Calculated properties

| Compound | Symmetry | Case | Method | Surface formation energy [J/m²] |
|---|---|---|---|---|
| BaCu | P63/mmc | (10-10) surface, 11.6 Å film | r2SCAN | 0.6 |
| ordered Ta₀.₅Nb₀.₅C (112̄0) surface | P6̄m2, hexagonal | 6.1 Å slab | PET-OMat-S (machine-learned potential) | 2.3 |